DFT results

| Formula | Case | Theory | Remark | Result |
|---|---|---|---|---|
| hydroxyl-covered monoclinic ZrO₂(001) with a bridging OH density of 7.5 × 10¹⁴ cm⁻² | C atom (in C12H29N3Ta; bonded to 3 H and C; one of 7 alike) of the adsorbed product of the step O-H* + Ta(NtBu)(NEt2)3 → O-Ta(NtBu)(NEt2)2* + HNEt2, surface coverage 0.93 nm⁻² | r2SCAN+rVV10 | the product may have lower forms | bond length C-H 1.09 Å; bond length C-C 1.53 Å; height above the adsorbate-free surface's top heavy atom 3.2 Å |
| α-cristobalite SiO2(101) with 4.9 single silanols per nm² | C atom (in C12H29O4Zr; bonded to H, O and 2 C; C-O 1.40 Å, C-C 1.52 Å; one of 3 alike) of reacted Zr(OiPr)4 (turned into C12H29O4Zr (with H from the slab, on O)), coverage 0.61 per nm² | r2SCAN+rVV10 | other products may be lower | bond length C-H 1.10 Å; height above the adsorbate-free surface's top heavy atom 4.4 Å |